Computed values

compound  space group  system  method  remark  result  expt.
alpha-aluminum fluoride  R-3c  oxygen substituting for fluorine (OF)  HSE06 hybrid DFT  a charge may not be stable; the carriers may be the host's own; the host's gap may be too narrow; not checked against measurements  double donor level (+/2+) above E$_{v}$ 0.28 eV; double donor level (+/2+) below E$_{c}$ 10.26 eV  -
MgAl2O4 spinel  Fd-3m  P on Al's site  G0W0 from r2SCAN + r2SCAN relaxation energies  the host's gap may be too narrow; not converged with the cell's size; not checked against measurements  transition level (0/2+) above E$_{v}$ 5.49 eV  -
tetragonal ordered Ga$_{0.5}$Al$_{0.5}$Sb  P-4m2  tantalum substituting for aluminum (TaAl), an ordered alloy  HSE06 hybrid DFT  spin-orbit coupling matters here, and is left out; less sure for a partly filled d or f shell  donor level (0/+) above E$_{v}$ 0.22 eV; donor level (0/+) below E$_{c}$ 0.87 eV  -
Al substituting for Sn in free-standing monolayer SnO  -  -  r2SCAN+rVV10  such values missed their lab check  donor level (0/+) above E$_{v}$ 2.12 eV; donor level (0/+) below E$_{c}$ 1.30 eV; defect level ε(+1/0) with respect to the vacuum level -3.73 eV  -
monoclinic Al$_{3}$N$_{4}$Y  Cm  gold substituting for yttrium (AuY), an ordered alloy  r2SCAN with HSE06 band edges  spin-orbit coupling matters here, and is left out; less sure for a partly filled d or f shell; a charge may not be stable; the host's gap may be too narrow  donor level (0/+) above E$_{v}$ 1.11 eV; donor level (0/+) below E$_{c}$ 2.59 eV  -
AlN (aluminum nitride)  -  scandium substituting for aluminum adjacent to silicon substituting for aluminum (ScAl–SiAl), in its lowest form at each charge  DD-r2SCAN  not checked against measurements  acceptor level (-/0) above E$_{v}$ 5.96 eV; linear pressure coefficient of ε(0/-1) − E$_{VBM}$ 19 meV/GPa; d[E$_{C}$ − ε(0/-1)]/dP 25 meV/GPa  -
4H-SiC  P63mc  P on C's site next to Ti on Si's site, in its lowest form at each charge  DD-r2SCAN  not checked against measurements  donor level (0/+) above E$_{v}$ 2.51 eV; linear pressure coefficient of ε(+1/0) − E$_{VBM}$ 10 meV/GPa; d[E$_{C}$ − ε(+1/0)]/dP -7 meV/GPa  -
ordered Hf$_{0.5}$Zr$_{0.5}$O$_{2}$  Pc  strontium substituting for hafnium (SrHf), net spin 1 μB at charge +1 and 0 μB at charge 0  HSE06 hybrid DFT  the same atoms are lower as another defect; the host itself traps this carrier about as well  donor level (0/+) above E$_{v}$ 0.71 eV; donor level (0/+) below E$_{c}$ 4.91 eV  -
diamond (carbon)  -  sulfur substitutional adjacent to a sulfur substitutional (SC–SC), in its lowest form at each charge  r2SCAN meta-GGA  -  donor level (0/+) above E$_{v}$ 2.60 eV; linear pressure coefficient of ε(+1/0) − E$_{VBM}$ 1 meV/GPa; d[E$_{C}$ − ε(+1/0)]/dP 4 meV/GPa  -
trigonal yttrium oxyfluoride  -  vanadium substituting for yttrium  DD-RSH-CAM  less sure for a partly filled d or f shell; a charge may not be stable; the carriers may be the host's own; the host's gap may be too wide; this method missed its lab check  double acceptor level (2-/-) above E$_{v}$ 7.52 eV; double acceptor level (2-/-) below E$_{c}$ 1.00 eV; triple acceptor level (3-/2-) above E$_{v}$ 7.74 eV; triple acceptor level (3-/2-) below E$_{c}$ 0.79 eV  -
GaAs (gallium arsenide)  -  molybdenum in an interstitial position (Mo$_{i}$), in its lowest form at each charge  r2SCAN meta-GGA  -  donor level (0/+) above E$_{v}$ 0.62 eV; linear pressure coefficient of ε(+1/0) − E$_{VBM}$ -14 meV/GPa; d[E$_{C}$ − ε(+1/0)]/dP 125 meV/GPa  -
monoclinic hafnium oxide  -  nitrogen substituting for oxygen adjacent to tantalum substituting for hafnium (NO–TaHf), on the O site with 4 Hf neighbours at a mean 2.20 Å, net spin 1 μB at charge -1 and 2 μB at charge -2  HISS  the pair isn't bound at some charges; this method missed its lab check  double acceptor level (2-/-) above E$_{v}$ 6.22 eV; double acceptor level (2-/-) below E$_{c}$ 0.35 eV  -
an extra W atom in phosphosilicate glass with one P to eight Si  -  mean over cells' lowest sites  PBEsol on r2SCAN geometries  not checked against measurements; the glass is a bond-switching model; this method may prefer other sites  triple donor level (2+/3+) above E$_{v}$ 0.11 eV  -
YAG (Y3Al5O12)  Ia-3d  Be on Al's site, on the 24d site with 4 O neighbours at a mean 1.77 Å  HSE06 hybrid DFT  the host's gap may be too narrow; not checked against measurements  triple donor level (2+/3+) above E$_{v}$ 0.60 eV; triple donor level (2+/3+) below E$_{c}$ 5.68 eV; transition level (-/2+) above E$_{v}$ 1.10 eV; transition level (-/2+) below E$_{c}$ 5.18 eV  -
β-gallium oxide  C2/m  calcium substituting for gallium adjacent to magnesium substituting for gallium (CaGa–MgGa), in its lowest form at each charge  HSE06 hybrid DFT  the pair may not be bound; its two charges lie on unlike sites or axes; not checked against measurements  acceptor level (-/0) above E$_{v}$ 1.04 eV; linear pressure coefficient of ε(0/-1) − E$_{VBM}$ 4 meV/GPa; d[E$_{C}$ − ε(0/-1)]/dP 43 meV/GPa  -
monoclinic Al$_{7}$BN$_{8}$  Cm  niobium substituting for boron (NbB), an ordered alloy  HSE06 hybrid DFT  less sure for a partly filled d or f shell; the host's gap may be too narrow  double donor level (+/2+) above E$_{v}$ 2.40 eV; double donor level (+/2+) below E$_{c}$ 2.65 eV; donor level (0/+) above E$_{v}$ 3.08 eV; donor level (0/+) below E$_{c}$ 1.96 eV  -
beta-Si3N4  P63/m  O on N's site next to interstitial H, on the N site with 3 Si neighbours at a mean 1.74 Å, net spin 0 μB at charge -2 and 1 μB at charge -3, in a metastable form at charge -2  r2SCAN meta-GGA  it has rearranged away from the named sites; one charge is never the lowest (negative U); the pair isn't bound at some charges; this method missed its lab check  triple acceptor level (3-/2-) above E$_{v}$ 4.81 eV; triple acceptor level (3-/2-) below E$_{c}$ 0.18 eV  -
zircon-type ZrSiO$_{4}$  -  vanadium substituting for silicon  HSE06 hybrid DFT  less sure for a partly filled d or f shell; a charge may not be stable; the carriers may be the host's own; the host's gap may be too narrow; this method missed its lab check  double acceptor level (2-/-) above E$_{v}$ 6.29 eV; double acceptor level (2-/-) below E$_{c}$ 0.17 eV  -
tetragonal HfSiO$_{4}$ (hafnium silicate)  I4$_{1}$/amd  potassium substituting for silicon (KSi)  r2SCAN with HSE06 band edges  the host's gap may be too narrow; the carriers probably lie mostly on the host's atoms  triple donor level (2+/3+) above E$_{v}$ 0.66 eV; triple donor level (2+/3+) below E$_{c}$ 6.58 eV; double donor level (+/2+) above E$_{v}$ 1.32 eV; double donor level (+/2+) below E$_{c}$ 5.92 eV  -
an extra Ga atom in amorphous Al3O3N  -  mean over cells' lowest sites  r2SCAN+rVV10 on r2SCAN geometries  not checked against measurements; a learned potential made the glass; charge or spin leaves the guest in some cells  donor level (0/+) above E$_{v}$ 3.40 eV  -
monoclinic zirconia  P2$_{1}$/c  beryllium substituting for zirconium (BeZr), net spin 1 μB at charge -1 and 0 μB at charge -2  HSE06 hybrid DFT  it has rearranged away from the named sites; one charge is never the lowest (negative U)  double acceptor level (2-/-) above E$_{v}$ 0.97 eV; double acceptor level (2-/-) below E$_{c}$ 4.32 eV  -
GaP (gallium phosphide)  -  cobalt substituting for gallium (CoGa), net spin 2 μB at charge 0 and 3 μB at charge -1  r2SCAN meta-GGA  depends on the cell's size; this method missed its lab check  acceptor level (-/0) above E$_{v}$ 0.20 eV; acceptor level (-/0) below E$_{c}$ 1.64 eV  GaP (F-43m): defect level below the conduction band 0.33 eV (for Co, acceptor, one of two levels); GaP (zincblende, F-43m): defect level above the valence band 0.41 eV (for Co, acceptor)
P substituting for Cl in free-standing monolayer BiOCl  -  -  r2SCAN+rVV10  such values missed their lab check  transition level (2-/2+) above E$_{v}$ 2.02 eV; transition level (2-/2+) below E$_{c}$ 1.17 eV; defect level ε(+2/-2) with respect to the vacuum level -5.69 eV  -
interstitial W in a-C:H (36 at.% H)  -  mean over cells' lowest sites  DD-PBE0 on r2SCAN geometries  not checked against measurements; the glass is a bond-switching model; an electronic state is unsure; inside a band  double donor level (+/2+) above E$_{v}$ -0.40 eV  -